Q: What does HSE06 on r2SCAN geometries give for interstitial Li at the Si core of the basal 90° Shockley partial in SiC [P63mc] (4H polytype, Burgers vector 1/3⟨1-100⟩, line along ⟨11-20⟩, glide plane (0001), core structure: glide set, with the single-period reconstruction, one defect per 12.3 Å of line) (remark: not checked against measurements)?
A: The most stable charge state (at the core, Fermi level at mid-gap) is 1 e, the most stable charge state (in the bulk, Fermi level at mid-gap) is 1 e and the transition level above the bulk valence band (+1/0, at the core) is 2.46 eV.